* OV (q = 0) in 3C-SiC with strain components (+1.5%, +1.5%, −1%): VASP (PBE, k-mesh) no-phonon line energy 0.9342 eV, Huang–Rhys parameter S 0.979, Stark dipole moment along z -1.14 D